crystal, symmetry, system, theory, result
monoclinic thallium mercury tin sulfide Tl₂HgSnS₄, C2, -, DFT (r2SCAN), cell volume per atom 27.5 Å³/atom
rhombohedral Ta₆Mo intermetallic, R3̄m, "zirconium substituting for tantalum (next to 3 Mo and 11 Ta), 1/24 substitution", hybrid DFT (HSE06), substitution energy 0.63 eV
tetragonal silver copper antimonide AgCuSb(0 0 1), P4/nmm, 12.6 Å thin film, vdW-DF3-opt2, surface energy per unit area 0.63 J m⁻²
hexagonal TiCo₆Sn₆ intermetallic, P6/mmm, "(101̄1) slab, 4.0 Å thin film", DFT (r2SCAN), calculated VBM–CBM gap 0.00 eV